Simulation summary

Q: What does rev-vdW-DF2 give for Si/Rh(211) (stepped surface) (1.4 Si atoms/nm², most stable site) (remark: this method missed its lab check on pure metals)?
A: The ΔE_ads(Si) with respect to solid Si, exothermic negative is -2.23 eV.

Task: estimate the BEEF-vdW on rescaled rev-vdW-DF2 geometries result for atomic P on the Si/Ti-terminated C54-TiSi2(131) surface (axes a < b < c, 1.4 P atoms/nm², most stable site) (remark: the same calculation in rev-vdW-DF2 missed its lab check on pure metals).
Answer: reaction energy ΔE of PH3(g) → P(ads) + 3/2 H2(g) (ΔE < 0 exothermic) -1.70 eV